Calculated properties

With PBEsol, we obtain for Rb2TlIBr2 (P-3m1) a change of the mean refractive index with pressure of 48.91 10⁻³ per GPa, a largest stress-optic coefficient of 141.11 per TPa and a largest acousto-optic figure of merit for longitudinal sound of 365.65 10⁻¹⁵ s³/kg.

With r2SCAN+rVV10, we obtain for KYCdTe3 (Cmcm) a change of the mean refractive index with pressure of 55.38 10⁻³ per GPa, a largest stress-optic coefficient of 46.39 per TPa, a largest acousto-optic figure of merit for longitudinal sound of 272.9 10⁻¹⁵ s³/kg and a largest Brillouin figure n⁷p²/ρv of 1799.8 10⁻⁹ m² s/kg.

Calculations on TiWO2(PO4)2 (P1) with r2SCAN+rVV10 yield a change of the mean refractive index with pressure of 12.70 10⁻³ per GPa, a largest stress-optic coefficient of 16.74 per TPa, a largest acousto-optic figure of merit for longitudinal sound of 49.4 10⁻¹⁵ s³/kg and a largest Brillouin figure n⁷p²/ρv of 1046.6 10⁻⁹ m² s/kg.

With r2SCAN+rVV10, we obtain for Cs2PbI2Cl2 (I4/mmm) a change of the mean refractive index with pressure of 44.63 10⁻³ per GPa, a largest stress-optic coefficient of 21.36 per TPa, a largest acousto-optic figure of merit for longitudinal sound of 73.4 10⁻¹⁵ s³/kg and a largest Brillouin figure n⁷p²/ρv of 530.3 10⁻⁹ m² s/kg.

With r2SCAN+rVV10, we obtain for CsVO3 (Pbcm) a change of the mean refractive index with pressure of 24.39 10⁻³ per GPa, a largest stress-optic coefficient of 8.9 per TPa, a largest acousto-optic figure of merit for longitudinal sound of 31.59 10⁻¹⁵ s³/kg and a largest Brillouin figure n⁷p²/ρv of 440.2 10⁻⁹ m² s/kg.

With r2SCAN+rVV10, we obtain for CsCl-type TlI (Pm-3m) a change of the mean refractive index with pressure of 59.91 10⁻³ per GPa, a largest stress-optic coefficient of 128.68 per TPa and a largest acousto-optic figure of merit for longitudinal sound of 426.9 10⁻¹⁵ s³/kg.

With r2SCAN+rVV10, we obtain for Cs2AgAlP2 (Ibam) a change of the mean refractive index with pressure of 25.02 10⁻³ per GPa, a largest stress-optic coefficient of 31.19 per TPa, a largest acousto-optic figure of merit for longitudinal sound of 63.8 10⁻¹⁵ s³/kg and a largest Brillouin figure n⁷p²/ρv of 1202.2 10⁻⁹ m² s/kg.

Calculations on K2PdH4 (I4/mmm) with r2SCAN+rVV10 yield a change of the mean refractive index with pressure of 22.72 10⁻³ per GPa, a largest stress-optic coefficient of 9.8 per TPa, a largest acousto-optic figure of merit for longitudinal sound of 10.23 10⁻¹⁵ s³/kg and a largest Brillouin figure n⁷p²/ρv of 140.6 10⁻⁹ m² s/kg.